Computed values

According to r2SCAN+rVV10, the reaction O-[C3H9Si]* + MoOF4 → O-MoOF3* + [C3H9Si]F at a full inhibitor layer of (dimethylamino)trimethylsilane (bound by SiMe3(NMe2) + H* → SiC3H9* + C2H7N; 2.7 per nm²), less one molecule per cell, on amorphous Al2O3 with 7.2 OH per nm² (1.11 nm² cell) (remark: an unconfirmed saddle; one patch of a glass that a learned potential made; the slab has a lower form) has a Bader charge of the reacting O atom at the transition state of -1.37 e, a Bader charge of the reacting Si atom at the transition state of 3.02 e, a Bader charge of the reacting Mo atom at the transition state of 3.00 e and a Bader charge of the reacting F atom at the transition state of -0.82 e. At the r2SCAN+rVV10 level, the reaction O-H* + Ru(tmm)(CO)3 → O-Ru(CO)3(tmm·H)* (Ru(tmm)(CO)3 = tricarbonyl(trimethylenemethane)ruthenium) at a full inhibitor layer of bis(dimethylamino)dimethylsilane (bound by SiMe2(NMe2)2 + H* → SiC4H12N* + C2H7N; 0.7 per nm²) on SiOCH model surface of methylated a-SiO2 (2.8 Si-CH3/nm², 1.4 OH/nm²) (in-plane cell area 1.45 nm²) (remark: one patch of a glass that a learned potential made; the slab may have a lower form) shows a Bader charge of the reacting O atom at the transition state of -1.44 e, a Bader charge of the reacting H atom at the transition state of 0.49 e, a Bader charge of the reacting Ru atom at the transition state of 1.01 e and a Bader charge of the reacting C atom at the transition state of -0.19 e. According to r2SCAN+rVV10, the reaction O-H* + Hf(NEtMe)4 → O-Hf(NEtMe)3* + HNEtMe (Hf(NEtMe)4 = tetrakis(ethylmethylamido)hafnium) at a full inhibitor layer of butanethiol (bound by BuSH + OH* → C4H9S* + H2O; 3.3 per nm²), less one molecule per cell, on amorphous HfO2 with 6.7 OH per nm² (1.19 nm² cell) (remark: one patch of a glass that a learned potential made) has a Bader charge of the reacting O atom at the transition state of -1.33 e, a Bader charge of the reacting H atom at the transition state of 0.57 e, a Bader charge of the reacting Hf atom at the transition state of 2.46 e and a Bader charge of the reacting N atom at the transition state of -1.25 e. According to r2SCAN+rVV10, the reaction [C4H7O]* + Ru(chd)(CO)3 → [C4H7O]Ru(chd)(CO)2* + CO (Ru(chd)(CO)3 = tricarbonyl(1,3-cyclohexadiene)ruthenium) at a full inhibitor layer of butanal (bound by butanal → C4H7O* + ½ H2; 3.8 per nm²) on bare Ru(0001) slab (in-plane cell area 1.57 nm²) (remark: an unconfirmed saddle) has a Bader charge of the reacting O atom at the transition state of -1.21 e, a Bader charge of the reacting Ru atom at the transition state of 0.83 e and a Bader charge of the reacting C atom at the transition state of 1.12 e.